1. fcc Cu, (111) slab, 4.2 Å thick layer: DFT (LDA) (remark: doubtful: it includes the strain energy of another functional's geometry) surface energy σ 1.79 J m⁻² [experimental value: Cu (Fm-3m): mean surface energy 1.67 J/m² (near melting point)]
2. Y₄P₂S₃ in P6̄m2: optB88-vdW atomic volume 24.7 Å³/atom
3. NiCu in C2/m, (001) slab, 8.4 Å thick layer: r2SCAN+rVV10 electronic DOS in a window of about ±0.2 eV centered on the Fermi energy 1.157 states/eV per atom
4. Zr₂Si in I4/mcm, (101) slab, 10.3 Å thick layer: DFT (LDA) electronic DOS in a window of about ±0.2 eV centered on the Fermi energy 0.802 states/eV per atom
5. NaBiH6 in R-3, Sn substituting for Bi, 1 in 4: r2SCAN+rVV10 (remark: doubtful: it includes the strain energy of another functional's geometry) substitutional energy -0.70 eV
6. WMoSTe₃ in P3m1, Sc_Mo defect, 1 out of 4: rVV10 substitutional energy -0.37 eV
7. Y₂PtPdBi₂ in R3m, (112̄0) slab, 9.4 Å thick layer: DFT-PBEsol E_vac − EF 3.62 eV
8. Li₄Rh₂ZnPb in R3m, Zn_Li⁰ defect (site 4 of 4), 32-atom simulation cell, with respect to the elemental phases: PET-OMat-S (machine-learned potential) formation enthalpy -0.17 eV